With DFT-PBE, we obtain for MoRh (space group P-6m2, No. 187) a density of states N(E) averaged over approximately EF ± 0.2 eV of 0.966 states/eV per atom and an average Fermi velocity of 4.766 10⁵ m/s.
With DFT (LDA), we obtain for O2SnZn (space group P-4m2, No. 115) an E_form of -1.2 eV per atom.